DFT results

1. monoclinic TiSnS₂Se₂ (space group Pm, monoclinic): PBE+D3(BJ) Fermi-level density of states 0.209 states/eV per atom, GH 18.15 GPa, VRH Young's modulus 46.07 GPa
2. (100)-oriented monoclinic InGaO₃ surface (space group C2/m, monoclinic), film thickness 19.0 Å: PBE EA 4.82 eV
3. monoclinic SiGe₅N₈ (space group Pm, monoclinic): r2SCAN lattice parameter a 7.965 Å, unit-cell edge length b 3.052 Å, cell parameter along the c axis 7.980 Å
4. B1 LiCl, neutral H interstitial, supercell size: 32 atoms: PBE net μ_spin per cell 1 μ_B, maximum spin magnetic moment on a single atom 0.312 μ_B